r2SCAN run on amorphous Mo₂C with one added Bi atom, largest-void insertion with ionic relaxation, mean of the per-site values (remark: a learned potential made the glass) finished: Bader partial charge of bismuth at the transition state of the lowest-activation-energy hop = -0.21 e, QTAIM atomic volume of Bi at the saddle point of the hop with the smallest migration barrier = 21.3 Å³, local magnetic moment of Bi at the transition state of the lowest-barrier jump = 0 Bohr magnetons, Bi nearest-neighbor distance in the transition state of the easiest hop = 2.63 Å
r2SCAN run on molybdenum mononitride (MoN) in #62, Bi-on-Mo substitution (Bi_Mo) finished: q_Bader(Bi) = 1.34 e, Bi site moment, m(Bi) = 0 Bohr magnetons, trace of the relaxation volume tensor = 11.7 Å³, d_min(Bi-N) = 2.35 Å, d_min(Bi-Mo) = 2.83 Å
r2SCAN run on amorphous Zr₄₁Si₁₁N₄₈ with one added Bi atom, largest-void insertion with ionic relaxation, mean of the per-site values (remark: a learned potential made the glass) finished: Bader partial charge of bismuth at the transition state of the lowest-activation-energy hop = -0.67 e, QTAIM atomic volume of Bi at the saddle point of the hop with the smallest migration barrier = 31.0 Å³, local magnetic moment of Bi at the transition state of the lowest-barrier jump = 0 Bohr magnetons, Bi nearest-neighbor distance in the transition state of the easiest hop = 2.66 Å